| Compound | Space group | Theory | Result |
|---|---|---|---|
| barium monoferrite (BaFe2S4) | - | r²SCAN | electron occupation of the 5p subshell per barium atom 6.0; centroid of the occupied Ba 5p PDOS (E_VBM = 0) -12.93 eV; electron occupation of the 3d subshell per iron atom 6.3; centroid of the occupied Fe 3d PDOS (E_VBM = 0) -3.51 eV; electron occupation of the 3p subshell per sulfur atom 4.9; centroid of the occupied S 3p PDOS (E_VBM = 0) -2.68 eV |
| Sr5MgIn4 | P4/mmm, tetragonal | r²SCAN | modulus of elasticity in shear 17.9 GPa; tensile modulus 44.5 GPa; Poisson's ratio σ 0.24; calculated density 4.50 g/cm^3; incompressibility K 28.4 GPa; universal anisotropic index 2.1 |
| Ag2Mn2GeS6 | C2/m | r²SCAN | hole band mass in a direction inclined at 13° to [100] 0.76 m_0; mh* along b 0.86 m_0; hole eff. mass (13° from ab-plane normal) 2.0 m_0 |
| NbRhPtZn | I-4m2 | r²SCAN | modulus of elasticity in shear 78.2 GPa; tensile modulus 211 GPa; Poisson's ratio σ 0.35; calculated density 12.7 g/cm^3; incompressibility K 228 GPa; universal anisotropic index 1.8 |